Calculated properties

Ni2Al3 (#164), bound C–vacancy pair, with the vacancy on the Ni site, / RPBE on rescaled r2SCAN geometries (remark: not checked against measurements) / log10 of the vacancy concentration per host atom required to trap 50% of the C at 100 °C: -13.1 / log10 of the vacancy concentration per host atom required to trap 50% of the C at 400 °C: -7.5 / log10 of the vacancy concentration per host atom required to trap 50% of the C at 800 °C: -4.9
titanium trialuminide (#139), bound C–vacancy pair, with the vacancy on the Al site,, energetically preferred site on the Al sublattice / RPBE on rescaled r2SCAN geometries (remark: not checked against measurements) / log10 of the vacancy concentration per host atom required to trap 50% of the C at 100 °C: -7.6 / log10 of the vacancy concentration per host atom required to trap 50% of the C at 400 °C: -4.6 / log10 of the vacancy concentration per host atom required to trap 50% of the C at 800 °C: -3.3
palladium (#225), C–vacancy complex / r2SCAN+rVV10 on rescaled r2SCAN geometries (remark: not checked against measurements; run without spin, though r2SCAN would give the crystal moments; a site further from the vacancy may bind it more) / log10 of the vacancy concentration per host atom required to trap 50% of the C at 100 °C: -1.3 / log10 of the vacancy concentration per host atom required to trap 50% of the C at 400 °C: -1.0 / log10 of the vacancy concentration per host atom required to trap 50% of the C at 800 °C: -0.9
ruthenium (#194), C–vacancy complex / RPBE on rescaled r2SCAN geometries (remark: not checked against measurements) / log10 of the vacancy concentration per host atom required to trap 50% of the C at 100 °C: -12.3 / log10 of the vacancy concentration per host atom required to trap 50% of the C at 400 °C: -7.3 / log10 of the vacancy concentration per host atom required to trap 50% of the C at 800 °C: -4.9
Pt (Fm-3m), C trapped at a vacancy / RPBE on rescaled r2SCAN geometries (remark: not checked against measurements; run without spin, though r2SCAN would give the crystal moments) / log10 of the vacancy concentration per host atom required to trap 50% of the C at 100 °C: -3.8 / log10 of the vacancy concentration per host atom required to trap 50% of the C at 400 °C: -2.4 / log10 of the vacancy concentration per host atom required to trap 50% of the C at 800 °C: -1.8
titanium disilicide (#70), bound C–vacancy pair, with the vacancy on the Ti site, / r2SCAN (remark: not checked against measurements) / log10 of the vacancy concentration per host atom required to trap 50% of the C at 100 °C: -9.0 / log10 of the vacancy concentration per host atom required to trap 50% of the C at 400 °C: -5.3 / log10 of the vacancy concentration per host atom required to trap 50% of the C at 800 °C: -3.6
ZrN (Fm-3m), C trapped at a vacancy of Zr / r2SCAN (remark: not checked against measurements) / log10 of the vacancy concentration per host atom required to trap 50% of the C at 100 °C: -11.9 / log10 of the vacancy concentration per host atom required to trap 50% of the C at 400 °C: -6.6 / log10 of the vacancy concentration per host atom required to trap 50% of the C at 800 °C: -4.1
Co (Fm-3m), C trapped at a vacancy, ferromagnetic / RPBE (remark: not checked against measurements) / log10 of the vacancy concentration per host atom required to trap 50% of the C at 100 °C: -2.8 / log10 of the vacancy concentration per host atom required to trap 50% of the C at 400 °C: -1.9 / log10 of the vacancy concentration per host atom required to trap 50% of the C at 800 °C: -1.6
ruthenium aluminide (#221), bound C–vacancy pair, with the vacancy on the Al site, / PBEsol on rescaled r2SCAN geometries (remark: not checked against measurements; the lone vacancy reconstructs, with one Ru atom moved from its own site to a site of Al) / log10 of the vacancy concentration per host atom required to trap 50% of the C at 100 °C: -15.9 / log10 of the vacancy concentration per host atom required to trap 50% of the C at 400 °C: -8.8 / log10 of the vacancy concentration per host atom required to trap 50% of the C at 800 °C: -5.5
RuSi (Pm-3m), C trapped at a vacancy of Si / r2SCAN (remark: not checked against measurements) / log10 of the vacancy concentration per host atom required to trap 50% of the C at 100 °C: -12.1 / log10 of the vacancy concentration per host atom required to trap 50% of the C at 400 °C: -7.0 / log10 of the vacancy concentration per host atom required to trap 50% of the C at 800 °C: -4.7
tungsten (#229), C–vacancy complex / RPBE on rescaled r2SCAN geometries (remark: not checked against measurements) / log10 of the vacancy concentration per host atom required to trap 50% of the C at 100 °C: -27.3 / log10 of the vacancy concentration per host atom required to trap 50% of the C at 400 °C: -15.3 / log10 of the vacancy concentration per host atom required to trap 50% of the C at 800 °C: -9.8
nickel monoaluminide (#221), bound C–vacancy pair, with the vacancy on the Ni site, / PBEsol on rescaled r2SCAN geometries (remark: not checked against measurements) / log10 of the vacancy concentration per host atom required to trap 50% of the C at 100 °C: -5.9 / log10 of the vacancy concentration per host atom required to trap 50% of the C at 400 °C: -3.5 / log10 of the vacancy concentration per host atom required to trap 50% of the C at 800 °C: -2.4